Formula; System; Method; Remark; Passivation reaction energy (negative if exothermic) exchanging atoms with Cl2 molecules and O2 molecules (Fermi level at mid-gap of monolayer MoS2) [eV]
O dangling bond (backed by two Al) with Cl in place of the O near the interface of amorphous Al2O3 on monolayer MoS2; at a depth of 2.0 Å in amorphous Al₂O₃ from interface 2; r2SCAN+rVV10; "one site in one model; not checked against measurements"; -0.28